| Formula | Space group | Theory | Result |
|---|---|---|---|
| Cs2HgI4 | P21/m | HSE | calculated Eg 2.8 eV |
| KCuBr₃ | P2₁/c, #14 | r²SCAN+rVV10 | mean atomic volume 27 Å3/atom |